Relaxed structures from a DFT study of randomly placed Zn atoms on Mo sites in Mo (Im-3m); 3.0 per 100 lattice sites

They can include metastable forms, forms that only their symmetry keeps from distorting, and reference structures, such as a clean host or a free molecule. Many lattices were held, and may come from another functional. Learned potentials proposed many of the starting structures, and made any amorphous part.

A periodic cell (194 Mo and 6 Zn atoms), relaxed in PBEsol with the lattice free:
200
Lattice="-3.1212 -6.2412 -12.4774 3.1279 -12.4696 6.2307 -14.0423 -1.5503 4.6732" pbc="T T T"
Mo -4.695 -7.806 -10.915
Mo -6.253 -9.359 -9.365
Mo -3.118 -9.361 -9.361
Mo -6.248 -6.241 -9.355
Mo -3.112 -6.24 -9.366
Mo -1.563 -14.033 -7.802
Mo -7.798 -10.911 -7.758
Mo -4.679 -10.921 -7.806
Mo -1.554 -10.914 -7.823
Mo -14.046 -7.779 -7.798
Mo -10.901 -7.774 -7.817
Mo -7.798 -7.794 -7.804
Mo -4.685 -7.802 -7.804
Mo -1.562 -7.795 -7.797
Mo -4.685 -4.68 -7.796
Mo -9.374 -12.493 -6.262
Mo -6.222 -12.499 -6.254
Mo -12.482 -9.332 -6.296
Mo -9.385 -9.332 -6.255
Mo -6.228 -9.341 -6.264
Mo -6.247 -15.599 -6.238
Mo -3.125 -15.595 -6.245
Mo -12.48 -12.463 -6.24
Mo -3.11 -12.475 -6.238
Mo -3.12 -9.362 -6.239
Mo -15.6 -9.35 -6.241
Mo -12.482 -6.19 -6.237
Mo -9.364 -6.238 -6.242
Mo -6.253 -6.237 -6.236
Mo -3.125 -6.244 -6.239
Mo -7.796 -17.179 -4.704
Mo -1.549 -17.157 -4.688
Mo -4.677 -17.15 -4.684
Mo -14.038 -14.021 -4.686
Mo -10.92 -14.032 -4.697
Mo -7.799 -14.009 -4.684
Mo -4.677 -14.035 -4.689
Mo -1.544 -14.031 -4.679
Mo -14.024 -10.905 -4.689
Mo -10.874 -10.913 -4.686
Zn -7.801 -10.915 -4.686
Mo -4.726 -10.911 -4.67
Mo -1.571 -10.912 -4.687
Mo -14.032 -7.797 -4.695
Mo -10.924 -7.793 -4.697
Mo -7.799 -7.834 -4.681
Mo -4.672 -7.789 -4.686
Mo -1.558 -7.797 -4.676
Mo -7.797 -4.67 -4.685
Mo -4.681 -4.673 -4.674
Mo -1.557 -4.676 -4.69
Mo -12.482 -9.359 -3.152
Mo -9.383 -18.715 -3.117
Mo -6.228 -18.696 -3.117
Mo -12.48 -15.588 -3.138
Mo -9.358 -15.599 -3.086
Mo -6.243 -15.589 -3.129
Mo -3.125 -15.585 -3.123
Mo 0.003 -15.587 -3.129
Mo -12.48 -12.47 -3.131
Mo -9.373 -12.486 -3.114
Mo -6.22 -12.487 -3.108
Mo -3.12 -12.469 -3.124
Mo -0.001 -12.472 -3.127
Mo -3.113 -9.357 -3.125
Mo -9.375 -9.33 -3.107
Mo -6.218 -9.345 -3.111
Mo -15.603 -6.23 -3.134
Mo -12.482 -6.24 -3.105
Mo -9.364 -6.228 -3.13
Mo -6.248 -6.233 -3.115
Mo -3.125 -6.242 -3.119
Mo -6.247 -3.122 -3.119
Mo -3.126 -3.118 -3.115
Mo -10.93 -17.157 -1.589
Mo -7.781 -17.157 -1.589
Mo -14.035 -17.145 -1.574
Mo -4.675 -17.146 -1.568
Mo -14.032 -14.024 -1.568
Mo -10.927 -14.013 -1.589
Mo -7.78 -14.016 -1.582
Mo -4.675 -14.039 -1.568
Mo -1.56 -14.031 -1.565
Mo -14.034 -10.911 -1.569
Mo -10.916 -10.901 -1.564
Mo -7.798 -10.912 -1.617
Mo -1.548 -10.917 -1.569
Mo -14.034 -7.79 -1.58
Mo -10.914 -7.781 -1.572
Mo -7.802 -7.79 -1.554
Mo -4.677 -7.792 -1.571
Mo -1.565 -7.801 -1.562
Mo -14.03 -4.672 -1.564
Mo -10.92 -4.667 -1.572
Mo -7.806 -4.677 -1.571
Mo -4.67 -4.675 -1.558
Mo -1.515 -4.679 -1.561
Mo -1.55 -1.557 -1.557
Mo -4.675 -10.916 -1.514
Mo -12.475 -18.71 -0.013
Mo -12.433 -15.589 -0.008
Zn -9.354 -15.585 -0.01
Mo -6.282 -15.591 -0.01
Mo -3.127 -15.592 0
Mo 0.013 -15.588 -0.006
Mo -12.48 -12.459 -0.01
Mo -9.358 -12.509 -0.004
Mo -6.256 -12.481 -0.021
Mo -3.103 -12.486 -0.025
Mo 0.011 -12.468 -0.01
Mo -9.36 -9.37 -0.009
Mo 0.006 -9.352 -0.006
Mo -12.476 -9.348 -0.017
Mo -6.263 -9.331 -0.021
Mo -3.103 -9.331 -0.024
Mo -0.013 -6.251 0.015
Mo -12.479 -6.228 0.041
Mo -9.357 -6.246 -0.014
Mo -6.24 -6.231 -0.003
Mo -3.125 -6.226 0.003
Mo -9.384 -3.135 0.004
Mo -6.236 -3.126 -0.014
Mo -3.125 -3.117 0.004
Mo -0.016 -3.096 0.012
Mo -10.897 -10.903 1.548
Mo -7.755 -10.9 1.538
Mo 1.555 -10.916 1.55
Mo -14.055 -7.802 1.536
Mo -10.893 -7.806 1.53
Mo -10.912 -4.659 1.512
Mo -7.774 -4.664 1.532
Mo -14.054 -4.649 1.534
Mo -10.928 -17.165 1.56
Mo -7.773 -17.164 1.566
Mo -10.933 -14.005 1.563
Mo -7.777 -14.009 1.567
Mo -4.672 -13.98 1.562
Mo -1.548 -14.033 1.552
Mo 1.566 -14.027 1.557
Mo -14.032 -10.91 1.551
Zn -4.679 -10.908 1.554
Mo -1.601 -10.908 1.558
Mo -7.797 -7.775 1.561
Mo -4.677 -7.835 1.551
Mo -1.555 -7.786 1.556
Mo -4.67 -4.695 1.576
Mo -1.562 -4.676 1.558
Zn -7.822 -1.569 1.575
Mo -4.723 -1.563 1.554
Mo -12.481 -15.576 3.119
Mo -9.35 -15.581 3.064
Mo -6.23 -15.582 3.121
Mo -9.355 -12.457 3.115
Mo -6.251 -12.482 3.129
Mo -3.107 -12.492 3.131
Mo 0.008 -12.476 3.113
Mo -12.474 -12.444 3.107
Mo 0.015 -9.355 3.109
Mo -12.484 -9.303 3.107
Mo -9.363 -9.33 3.102
Mo -6.259 -9.333 3.136
Mo -3.102 -9.336 3.136
Zn -12.472 -6.225 3.109
Mo -9.403 -6.179 3.111
Mo -6.258 -6.234 3.108
Mo -3.13 -6.229 3.113
Mo -0.003 -6.235 3.121
Mo -12.434 -3.155 3.114
Zn -9.343 -3.097 3.098
Mo -6.253 -3.134 3.133
Mo -4.675 -10.901 4.626
Mo -10.905 -14.025 4.67
Mo -7.791 -14.028 4.662
Mo -4.672 -14.025 4.715
Mo -1.549 -14.029 4.667
Mo -10.915 -10.909 4.661
Mo -7.799 -10.899 4.669
Mo -1.552 -10.906 4.681
Mo 1.566 -10.914 4.671
Mo -10.888 -7.803 4.686
Mo -7.793 -7.79 4.67
Mo -4.679 -7.782 4.672
Mo -1.558 -7.795 4.671
Mo -10.913 -4.662 4.707
Mo -7.786 -4.687 4.681
Mo -14.035 -1.55 4.668
Mo -9.364 -15.579 6.208
Mo -9.359 -12.459 6.229
Mo -6.246 -12.455 6.217
Mo -3.106 -12.453 6.222
Mo 0.008 -12.474 6.23
Mo -12.478 -9.346 6.23
Mo -9.35 -9.346 6.226
Mo -12.484 -6.226 6.181
Mo -6.236 -9.349 6.252
Mo -10.904 -14.024 7.782
Mo -7.784 -13.995 7.763
Mo -10.903 -10.903 7.785
Mo -7.784 -10.898 7.79
Mo -9.362 -12.479 9.345

A periodic cell (194 Mo and 6 Zn atoms), relaxed in PBEsol with the lattice free:
200
Lattice="0.0024 -6.2318 -12.4718 -12.4714 -6.2331 3.1211 -6.2321 12.4629 -6.2344" pbc="T T T"
Mo -6.23 6.229 -18.663
Mo -7.805 4.65 -17.167
Mo -12.463 0 -15.584
Mo -9.347 -0.006 -15.582
Mo -6.244 0.032 -15.6
Mo -12.469 3.111 -15.588
Mo -9.347 3.106 -15.586
Mo -6.225 3.155 -15.587
Zn -6.228 6.226 -15.584
Mo -17.123 -1.581 -14.039
Mo -14.016 -1.559 -14.025
Mo -10.888 -1.56 -14.027
Mo -7.748 -1.559 -14.03
Zn -4.674 -1.554 -14.031
Mo -4.669 1.516 -14.03
Mo -17.128 1.576 -14.047
Mo -14.024 1.561 -14.026
Mo -10.902 1.55 -14.028
Mo -7.789 1.553 -14.008
Mo -7.809 4.65 -14.013
Mo -4.655 4.641 -14.003
Mo -10.915 4.671 -14.025
Mo -15.564 -6.211 -12.476
Mo -12.462 -6.231 -12.468
Mo -15.581 -3.119 -12.463
Mo -12.475 -3.123 -12.47
Mo -6.247 -3.133 -12.452
Mo -3.094 -3.136 -12.457
Mo -15.627 -0.006 -12.472
Mo -12.481 -0.006 -12.469
Mo -9.349 0.005 -12.469
Mo -6.248 0.015 -12.459
Mo -15.58 3.115 -12.47
Mo -12.462 3.113 -12.468
Mo -9.343 3.111 -12.464
Mo -6.232 3.106 -12.467
Mo -9.35 6.23 -12.467
Mo -6.225 6.225 -12.508
Mo -6.228 9.346 -12.465
Mo -9.354 -3.112 -12.448
Mo -3.102 0.021 -12.448
Mo -4.67 -1.555 -10.954
Mo -14.071 -7.787 -10.905
Mo -10.927 -7.794 -10.912
Mo -7.793 -7.79 -10.914
Mo -4.675 -7.785 -10.908
Mo -14.025 -4.671 -10.925
Mo -10.922 -4.69 -10.931
Mo -7.775 -4.688 -10.929
Mo -4.674 -4.669 -10.907
Mo -1.575 -4.657 -10.926
Mo -14.028 -1.565 -10.914
Mo -10.93 -1.544 -10.932
Mo -7.778 -1.544 -10.928
Mo -14.02 1.549 -10.891
Mo -17.125 1.572 -10.893
Mo -10.907 1.56 -10.914
Mo -7.793 1.557 -10.867
Mo -4.678 1.565 -10.91
Mo -14.022 4.671 -10.911
Mo -10.902 4.668 -10.908
Mo -7.785 4.667 -10.916
Mo -4.675 4.671 -10.903
Mo -7.787 7.782 -10.902
Mo -12.462 -9.344 -9.352
Mo -9.349 -9.337 -9.35
Mo -12.471 -6.232 -9.355
Mo -9.351 -6.19 -9.351
Mo -6.215 -6.232 -9.359
Mo -3.071 -6.231 -9.355
Mo -6.281 -3.115 -9.351
Mo -3.138 -3.109 -9.351
Mo -9.359 -0.058 -9.361
Mo -15.572 0 -9.353
Mo -12.466 0.004 -9.355
Mo -6.216 -0.012 -9.363
Mo -15.588 3.112 -9.354
Mo -12.484 3.111 -9.352
Mo -6.222 3.128 -9.361
Mo -3.116 3.111 -9.355
Mo -12.463 6.229 -9.351
Mo -9.342 6.237 -9.351
Mo -6.234 6.231 -9.363
Mo -15.574 -3.113 -9.348
Mo -12.431 -3.109 -9.348
Zn -9.345 -3.109 -9.348
Mo -3.115 0.002 -9.346
Mo -9.385 3.125 -9.345
Mo -6.231 9.342 -9.349
Mo -14.024 -7.789 -7.787
Mo -10.911 -7.785 -7.794
Mo -7.799 -7.786 -7.796
Mo -14.031 -4.677 -7.787
Mo -10.929 -4.688 -7.775
Mo -7.774 -4.675 -7.78
Mo -4.675 -4.675 -7.799
Mo -1.577 -4.656 -7.777
Mo -14.033 -1.565 -7.798
Mo -4.675 -1.563 -7.81
Mo -1.561 -1.553 -7.796
Mo -10.929 -1.548 -7.774
Mo -7.78 -1.493 -7.777
Mo -10.896 1.536 -7.815
Mo -17.143 1.553 -7.792
Zn -7.817 1.564 -7.784
Mo -4.722 1.555 -7.794
Mo -17.143 4.672 -7.793
Mo -14.025 4.673 -7.792
Mo -10.91 4.676 -7.808
Mo -7.767 4.668 -7.811
Mo -4.667 4.671 -7.771
Mo -10.905 7.778 -7.795
Mo -7.773 7.782 -7.785
Mo -14.017 1.552 -7.747
Mo -9.348 -3.111 -6.282
Mo -15.607 -0.02 -6.25
Mo -12.462 -0.019 -6.254
Mo -15.588 3.132 -6.253
Mo -12.472 -9.388 -6.234
Mo -12.477 -6.243 -6.241
Mo -9.358 -6.234 -6.231
Mo -6.236 -6.227 -6.236
Mo -12.469 -3.116 -6.225
Mo -6.227 -3.112 -6.236
Mo -3.116 -3.111 -6.239
Mo -9.377 0.006 -6.212
Mo -6.226 -0.003 -6.215
Mo -3.123 0.004 -6.233
Mo -12.399 3.126 -6.249
Zn -9.341 3.091 -6.244
Mo -6.246 3.138 -6.215
Mo -3.13 3.117 -6.239
Mo -15.583 6.23 -6.23
Mo -12.469 6.23 -6.234
Mo -9.348 6.187 -6.23
Mo -6.234 6.234 -6.236
Mo -9.346 9.33 -6.237
Mo -6.233 9.337 -6.235
Mo -10.911 -7.782 -4.675
Mo -14.046 -4.659 -4.672
Mo -10.916 -4.667 -4.673
Mo -7.797 -4.669 -4.675
Mo -4.673 -4.675 -4.68
Mo -10.91 -1.562 -4.675
Mo -7.8 -1.563 -4.676
Mo -4.681 -1.554 -4.678
Mo -1.56 -1.558 -4.677
Mo -14.021 -1.513 -4.678
Mo -10.961 1.543 -4.669
Mo -7.787 1.532 -4.685
Mo -17.103 1.554 -4.671
Zn -14.021 1.562 -4.677
Mo -4.67 1.569 -4.677
Mo -1.559 1.558 -4.678
Mo -14.027 4.627 -4.673
Mo -17.144 4.673 -4.675
Mo -10.919 4.685 -4.658
Mo -7.783 4.674 -4.667
Mo -14.026 7.771 -4.672
Mo -10.901 7.789 -4.675
Mo -7.788 7.78 -4.672
Mo -4.676 7.785 -4.677
Mo -4.679 4.677 -4.631
Mo -12.473 -6.233 -3.125
Mo -9.345 -6.236 -3.114
Mo -12.482 -3.117 -3.11
Mo -9.358 -3.112 -3.135
Mo -6.236 -3.117 -3.12
Mo -3.113 -3.117 -3.117
Mo -15.606 -0.019 -3.101
Mo -12.452 -0.021 -3.096
Mo -9.342 0.004 -3.11
Mo -6.237 -0.002 -3.113
Mo -3.123 0 -3.115
Mo -15.603 3.129 -3.096
Mo -12.449 3.132 -3.098
Mo -9.35 3.117 -3.146
Mo -6.254 3.097 -3.123
Mo -3.101 3.101 -3.139
Mo -15.58 6.231 -3.119
Mo -10.916 -4.674 -1.555
Mo -7.794 -4.672 -1.553
Mo -14.036 -1.562 -1.557
Mo -10.912 -1.554 -1.562
Mo -7.794 -1.55 -1.561
Mo -4.667 -1.551 -1.555
Mo -1.552 -1.56 -1.56
Mo -14.025 1.563 -1.596
Mo -10.907 1.561 -1.56
Mo -7.8 1.562 -1.571
Mo -4.682 1.602 -1.555
Mo -1.557 1.557 -1.559
Mo -12.472 -6.231 0.018
Mo -12.47 -3.11 0.006
Mo -9.35 -3.117 0.007
Mo -6.229 -3.115 0.002
Mo -9.351 0.002 -0.002
Mo -6.235 -0.002 -0.003
Mo -3.125 -0.006 0
Mo -10.911 -4.674 1.559

A periodic cell (194 Mo and 6 Zn atoms), relaxed in PBEsol with the lattice free:
200
Lattice="0.0011 12.471 6.2389 0.0016 6.2341 -12.4746 -15.604 -0.0019 0.0011" pbc="T T T"
Mo -12.482 6.235 -12.468
Mo -14.048 7.792 -10.926
Mo -10.921 7.785 -10.919
Mo -7.795 7.784 -10.922
Mo -4.675 7.799 -10.915
Mo -1.562 7.812 -10.913
Mo -15.601 6.238 -9.356
Mo -9.358 6.23 -9.356
Mo -6.241 6.217 -9.357
Mo -3.123 6.181 -9.354
Mo -6.235 9.347 -9.352
Mo -3.118 9.333 -9.37
Mo -12.483 9.351 -9.352
Mo -0.001 9.351 -9.355
Mo -12.477 6.233 -9.35
Mo -9.357 9.351 -9.35
Mo -15.583 12.456 -9.337
Mo -6.244 12.473 -9.341
Mo -3.139 12.454 -9.335
Mo -14.045 4.665 -7.789
Mo -10.941 4.685 -7.816
Mo -7.785 4.68 -7.806
Mo -4.695 4.684 -7.779
Mo -1.543 4.687 -7.781
Mo -14.041 7.788 -7.801
Mo -10.922 7.786 -7.799
Mo -7.801 7.79 -7.797
Mo -4.681 7.793 -7.794
Mo -1.561 7.792 -7.796
Mo -14.041 10.913 -7.8
Mo -10.92 10.908 -7.789
Mo -7.799 10.914 -7.802
Mo -4.678 10.91 -7.798
Mo -1.564 10.911 -7.789
Mo -14.04 14.031 -7.787
Mo -10.918 14.025 -7.786
Mo -7.796 14.031 -7.794
Mo -4.682 14.028 -7.799
Mo -1.557 14.031 -7.842
Mo -3.133 3.12 -6.236
Mo -12.489 6.229 -6.231
Mo -9.353 6.187 -6.236
Mo -6.236 6.228 -6.237
Mo -3.122 6.237 -6.236
Mo -0.002 6.232 -6.24
Mo -12.475 9.35 -6.23
Mo -9.36 9.334 -6.232
Mo -6.239 9.338 -6.232
Mo -3.118 9.352 -6.241
Mo -0.003 9.35 -6.234
Mo -12.483 12.473 -6.238
Mo -9.36 12.468 -6.238
Mo -6.24 12.469 -6.19
Mo -3.119 12.472 -6.235
Mo -0.004 12.469 -6.229
Mo -12.479 15.585 -6.235
Mo -9.358 15.587 -6.219
Mo -6.237 15.591 -6.248
Mo -3.118 15.589 -6.195
Mo 0.003 15.59 -6.242
Mo -9.354 18.701 -6.234
Mo -14.045 4.67 -4.675
Mo -10.942 4.676 -4.659
Mo -7.783 4.687 -4.663
Mo -4.696 4.688 -4.69
Mo -1.541 4.695 -4.688
Mo -14.042 7.787 -4.669
Mo -10.918 7.796 -4.68
Mo -7.8 7.79 -4.671
Mo -4.68 7.788 -4.677
Mo -1.565 7.8 -4.659
Mo -14.047 10.911 -4.677
Mo -10.92 10.914 -4.654
Mo -7.817 10.893 -4.694
Mo -4.66 10.891 -4.696
Mo -1.561 10.912 -4.675
Mo -14.034 14.024 -4.67
Mo -10.921 14.027 -4.671
Mo -7.819 14.046 -4.692
Mo -4.676 14.028 -4.721
Mo -1.542 14.008 -4.71
Mo -14.035 17.137 -4.672
Mo -10.915 17.138 -4.69
Mo -7.803 17.14 -4.672
Mo -4.698 17.163 -4.694
Mo -1.541 17.167 -4.698
Mo -9.343 3.116 -3.166
Mo -12.499 3.116 -3.119
Mo -6.193 3.112 -3.123
Zn -3.116 3.115 -3.12
Mo -0.048 3.115 -3.117
Mo -12.485 6.234 -3.111
Mo -9.361 6.239 -3.111
Mo -6.239 6.248 -3.121
Mo -3.124 6.185 -3.12
Mo 0 6.234 -3.128
Mo -9.362 9.35 -3.118
Mo -3.117 9.348 -3.118
Mo -12.483 9.351 -3.114
Mo -6.244 9.395 -3.107
Mo 0 9.351 -3.117
Mo -12.462 12.469 -3.123
Mo -9.307 12.466 -3.122
Zn -6.238 12.471 -3.118
Mo -3.165 12.52 -3.111
Mo -0.01 12.465 -3.104
Mo -6.184 15.538 -3.122
Mo -12.496 15.585 -3.12
Mo -9.343 15.585 -3.07
Zn -3.116 15.583 -3.117
Mo -0.053 15.586 -3.118
Mo -14.04 1.563 -1.568
Mo -10.921 1.564 -1.561
Mo -7.806 1.564 -1.564
Mo -14.038 4.675 -1.562
Mo -10.924 4.676 -1.555
Mo -7.805 4.676 -1.561
Mo -14.043 7.793 -1.553
Mo -10.919 7.792 -1.56
Mo -7.798 7.788 -1.558
Mo -4.678 7.8 -1.561
Mo -14.046 10.917 -1.56
Mo -1.561 10.917 -1.561
Mo -14.045 14.026 -1.556
Mo -10.941 14.014 -1.576
Mo -7.797 14.036 -1.558
Mo -4.699 1.542 -1.547
Mo -1.541 1.54 -1.542
Mo -4.702 4.694 -1.546
Mo -1.545 4.696 -1.542
Mo -1.562 7.803 -1.514
Mo -10.925 10.908 -1.506
Mo -7.818 10.89 -1.545
Mo -4.659 10.898 -1.541
Mo -4.681 14.028 -1.52
Mo -1.541 14.01 -1.541
Mo -6.245 0.001 -0.005
Mo -12.484 3.119 0
Mo -9.36 3.115 -0.017
Mo -6.239 3.12 0.006
Mo -3.121 3.115 -0.041
Mo -0.001 3.112 0.009
Mo -15.585 6.224 -0.01
Mo -12.48 6.233 0.001
Mo -9.358 6.235 0.004
Mo -6.243 6.243 0.001
Mo -3.138 6.223 -0.014
Mo -12.495 9.337 -0.011
Mo -9.343 9.344 -0.015
Mo -15.59 9.372 -0.012
Mo -6.238 9.357 0.006
Mo -3.139 9.371 -0.012
Mo -12.51 12.48 -0.016
Mo -9.34 12.531 -0.013
Mo -6.234 12.464 -0.044
Mo -3.122 12.471 0.004
Mo -0.005 12.471 0.007
Mo -15.587 15.583 0.003
Mo -12.437 15.583 -0.003
Zn -9.372 15.577 0.013
Mo -6.286 15.582 0.002
Mo -4.694 14.017 1.545
Mo -1.546 13.998 1.542
Mo -14.044 4.674 1.554
Mo -10.923 4.69 1.562
Mo -7.798 4.675 1.553
Mo -4.681 4.675 1.56
Mo -1.561 4.72 1.564
Mo -14.092 7.796 1.568
Mo -10.938 7.843 1.563
Mo -7.786 7.795 1.562
Mo -4.635 7.798 1.557
Zn -1.566 7.798 1.565
Mo -13.995 10.92 1.563
Zn -10.91 10.922 1.551
Mo -7.848 10.917 1.563
Mo -4.699 10.92 1.559
Mo -1.551 10.869 1.554
Mo -14.045 14.035 1.555
Mo -10.94 13.968 1.581
Mo -7.779 14.023 1.575
Mo -12.474 6.235 3.117
Mo -9.36 6.234 3.12
Mo -12.497 9.335 3.13
Mo -9.341 9.336 3.134
Mo -15.589 9.37 3.134
Mo -6.239 9.357 3.117
Mo -12.501 12.478 3.137
Mo -9.344 12.484 3.137
Mo -6.237 12.462 3.101
Mo -3.124 12.522 3.114
Mo -0.003 12.469 3.118
Mo -3.137 9.39 3.151
Mo -10.923 10.915 4.631
Mo -14.05 10.911 4.685
Mo -7.792 10.914 4.685
Mo -4.676 10.905 4.678
Mo -1.562 10.913 4.673
Mo -3.118 12.467 6.235
Mo 0.001 12.469 6.236
